Simulation summary

PBE run on CaHgGeSe3 in P-6 (remark: without LO-TO splitting) finished: highest-frequency Γ mode without LO–TO splitting = 297 cm^-1
PET-MAD-S 1.6 (machine-learned potential) run on β-BaCu₂S₂, -1% [100] uniaxial strain finished: lowest Γ-point phonon frequency excluding acoustic modes (imaginary reported as negative) = 75.05 cm^-1